Calculated properties

Q: What does rev-vdW-DF2 give for Ni₂AuIn₂ (space group No. 156)?
A: The DOS within ~0.2 eV of E_F is 0.508 states/eV per atom.

Task: estimate the PBEsol result for ordered In₀.₇₅Ga₀.₂₅Se (space group No. 65) (uniaxial strain ∥ [001]: +3%, transverse dimensions constant).
Answer: DOS within ~0.2 eV of E_F 0.402 states/eV per atom and uniaxial stress σ (positive in tension) 2.186 GPa

Q: What does RPBE give for ordered W₀.₅Mo₀.₅N (space group No. 156) (uniaxial strain ∥ [112̄0]: +1%, transverse dimensions constant)?
A: The DOS within ~0.2 eV of E_F is 0.684 states/eV per atom.

Q: What does TPSS give for delta-HfN (+1.2% isotropic strain within the (001) plane)?
A: The DOS within ~0.2 eV of E_F is 0.303 states/eV per atom and the avg. Fermi velocity v_F is 10.83 10⁵ m/s.

Q: What does optB88-vdW give for MoNbCrN₃ (space group No. 44)?
A: The DOS within ~0.2 eV of E_F is 0.435 states/eV per atom, the spin polarization near E_F is 23.14 % and the largest atomic spin magnetic moment is 2.526 μ_B.

Q: What does PBEsol give for CrFeCo₂N₄ (space group No. 8) (-0.5% isotropic strain within the (001) plane)?
A: The DOS within ~0.2 eV of E_F is 0.701 states/eV per atom, the total energy per atom referenced to zero strain is 0.422 meV/atom and the half-trace of the in-plane stress tensor (compression negative) is -1.204 GPa.

Q: What does PBE give for Ba₂FeTaO₆ (space group No. 123) ([100] axis strained uniaxially by +2.4%) (remark: not the ground state)?
A: The DOS within ~0.2 eV of E_F is 0.236 states/eV per atom, the spin polarization near E_F is -57.26 %, the largest atomic spin magnetic moment is 3.604 μ_B, the total energy per atom referenced to zero strain is 5.232 meV/atom and the uniaxial stress σ (positive in tension) is 5.106 GPa.

Task: estimate the PBE result for AgV2Sb3 (space group P-4m2) (on the lattice of AgHf2Sb3) (remark: doubtful).
Answer: DOS within ~0.2 eV of E_F 0.664 states/eV per atom and spin polarization near E_F 20.40 %

Task: estimate the SCAN result for half-Heusler DyPdBi (remark: not the ground state).
Answer: DOS within ~0.2 eV of E_F 2.560 states/eV per atom, avg. Fermi velocity v_F 0.557 10⁵ m/s, spin polarization near E_F -93.04 % and largest atomic spin magnetic moment 4.743 μ_B

Q: What does r2SCAN give for NbAu (space group No. 129) (same cell size and shape as NbW)?
A: The DOS within ~0.2 eV of E_F is 0.619 states/eV per atom.

Task: estimate the LDA result for Ta2AsP (space group Imm2).
Answer: DOS within ~0.2 eV of E_F 0.145 states/eV per atom

Task: estimate the LDA result for ordered HgS₀.₅Te₀.₅ (space group No. 129) (at p = 3 GPa).
Answer: DOS within ~0.2 eV of E_F 0.458 states/eV per atom

Task: estimate the r2SCAN result for Ni₆Si₂Ge (space group No. 174) (at p = 15 GPa).
Answer: DOS within ~0.2 eV of E_F 0.342 states/eV per atom

Q: What does PBE give for SiC (space group No. 187)?
A: The DOS within ~0.2 eV of E_F is 0.285 states/eV per atom, the avg. Fermi velocity v_F is 10.78 10⁵ m/s and the relative energy E_rel (reference: P3m1 structure) is 1304 meV/atom.

Q: What does PBEsol give for AgAu₃Se₂ (space group No. 166)?
A: The DOS within ~0.2 eV of E_F is 0.433 states/eV per atom.

Q: What does vdW-DF-C09 give for L1₁-ordered CuPt?
A: The DOS within ~0.2 eV of E_F is 0.430 states/eV per atom and the avg. Fermi velocity v_F is 7.345 10⁵ m/s.

Task: estimate the revPBE result for Fe₃CoPtNi (space group No. 99) (-0.5% isotropic strain within the (001) plane).
Answer: DOS within ~0.2 eV of E_F 0.888 states/eV per atom, spin polarization near E_F -64.33 % and largest atomic spin magnetic moment 2.788 μ_B

Task: estimate the SCAN result for ordered Na₀.₅Li₀.₅Sn₂As₂ (space group No. 10) ((001)-plane biaxial strain: +1.6%, cell clamped out of plane).
Answer: DOS within ~0.2 eV of E_F 0.306 states/eV per atom

Task: estimate the PBEsol result for PbSiGe2 (space group Pmm2) (on the lattice of SnSiGe2) (remark: doubtful).
Answer: DOS within ~0.2 eV of E_F 0.089 states/eV per atom

Q: What does PBEsol give for TaWMoAs3 (space group Amm2) (on the lattice of TaWMoP3)?
A: The DOS within ~0.2 eV of E_F is 0.420 states/eV per atom.

Task: estimate the PBEsol result for GaAlNSb (space group No. 25).
Answer: DOS within ~0.2 eV of E_F 0.306 states/eV per atom and avg. Fermi velocity v_F 7.755 10⁵ m/s

Task: estimate the PBE result for Ta₂AgAl (space group No. 47).
Answer: DOS within ~0.2 eV of E_F 0.628 states/eV per atom

Task: estimate the r2SCAN result for RhPtCd4 (space group I4/mmm) (remark: doubtful: the k-mesh, or the interpolation on it, may be too coarse).
Answer: DOS within ~0.2 eV of E_F 0.337 states/eV per atom

Task: estimate the PBE result for ordered CoCuAl₀.₅Ga₀.₅As (space group No. 6) ((100)-plane biaxial strain: +2.4%, cell clamped out of plane).
Answer: DOS within ~0.2 eV of E_F 0.436 states/eV per atom, total energy per atom referenced to zero strain 12.34 meV/atom and half-trace of the in-plane stress tensor (compression negative) 5.492 GPa